| compound | space group | case | theory | remark | result |
|---|---|---|---|---|---|
| LaCuSb2O7Cl | P4/mmm | at 6 GPa | HSE06 | - | net spin moment 0.08 Bohr magnetons per atom |
| Fe6Mn3PdNi2 | #123 | - | SevenNet-0 (machine-learned potential) | without LO-TO splitting | highest phonon wavenumber at q = 0 (without LO–TO splitting) 381 cm-1 |
| CaPdPO6 | #149 | -3.6% biaxial strain in the (0001) plane | r2SCAN | - | strain-induced change in total energy 35.38 meV/atom; ⟨σ_∥⟩ (tension positive) -14.20 GPa |
| Y3Li4Ge4 | Immm | on the lattice of Y3Cu4Ge4 | r2SCAN | - | Debye temperature Θ_D from the average sound velocity 447.0 K |